Within r2SCAN+rVV10, trigonal MgGa2Ge2 (P-3m1) is found to have a volume of 19.8 Å³/atom.
monoclinic TlV3O8(100) (P21/m) was studied in DFT (r2SCAN), where its ionization potential equals 6.98 eV.
Within DFT (r2SCAN), ScNb13N (P4/mmm) is found to have a density of 8.08 g/cm³, an energy above competing phases of 58 meV/atom, a cohesive energy of 6.39 eV/atom and a states at Fermi level of 1.28 per eV per atom.
triclinic SnTa2MoSe3S3 (P-1) was studied in hybrid DFT (HSE06), where its calculated least direct gap equals 1.20 eV.